Calculated properties

crystal; system; theory; remark; harmonic wavenumber [cm⁻¹]
α-cristobalite SiO2(101) with 4.9 single silanols per nm²; "band of the rock of CH3 bonded to Si (mixed with the motion of the slab's own bonds; the 3rd highest in wavenumber of 3 such; one mode per cell) at the reacting site before the step O-SiMe3* + AlCl3 → O-AlCl2* + SiMe3Cl (earlier: SiMe3(NMe2) binds at O-H and loses NMe2 as HNMe2), 1.6 nm² cell"; PBEsol; "such values missed their lab check in r2SCAN+rVV10; less sure, as it couples to atoms that were held"; 640